According to GGA-PBE, the (0001) surface of GdH3O3 in P63/m (9.1 Å film) has an E_vac − E_VBM of 5.28 eV.

At the GGA-PBEsol level, the (100) facet of ordered Hf0.5Ti0.5O2 in I-4m2 (9.7 Å film) shows an E_vac − E_VBM of 6.44 eV.

According to GGA-PBE, the (001) surface of BiS2 in C2/m (4.4 Å film) has an E_vac − E_VBM of 5.57 eV.

According to r²SCAN, the (10-10) facet of CsNiCl3-type CdCsBr3 (19.8 Å film) has an E_vac − E_VBM of 6.08 eV.